Calculated properties

Ga<sub>2</sub>NiLi [P4/mmm] was studied in r2SCAN+rVV10, where its plasma frequency anisotropy ω<sub>p</sub>,mid/ω<sub>p</sub>,max along the principal axes equals 1, its solar absorptance of a flat surface equals 42 %, its visible light transmittance of a film 10 nm thick equals 22 %, its LSPR quality factor −ε′/ε″ (λ = 633 nm) equals 0.00, its 633 nm reflectivity equals 56 % and its polarised reflectance contrast ΔR at 633 nm equals 11 points. Within r2SCAN+rVV10, CuLu [Cmcm] is found to have a plasma frequency anisotropy ω<sub>p</sub>,mid/ω<sub>p</sub>,max along the principal axes of 1, a solar absorptance of a flat surface of 35 % and a visible light transmittance of a film 10 nm thick of 33 %. Ba<sub>15</sub>O<sub>14</sub> [P-3m1] was studied in DFT (r2SCAN), where its plasma frequency anisotropy ω<sub>p</sub>,mid/ω<sub>p</sub>,max along the principal axes equals 1, its solar absorptance of a flat surface equals 88 %, its LSPR quality factor −ε′/ε″ (λ = 1550 nm) equals 0.21, its 1550 nm reflectivity equals 29 % and its polarised reflectance contrast ΔR at 1550 nm equals 8 points. Within DFT (r2SCAN), Sc<sub>8</sub>N<sub>7</sub> [Fm-3m] is found to have a plasma frequency anisotropy ω<sub>p</sub>,mid/ω<sub>p</sub>,max along the principal axes of 1, a solar absorptance of a flat surface of 70 %, a visible light transmittance of a film 200 nm thick of 6 %, a LSPR quality factor −ε′/ε″ (λ = 555 nm) of 0.00, a 555 nm reflectivity of 23 % and a polarised reflectance contrast ΔR at 555 nm of 0 points.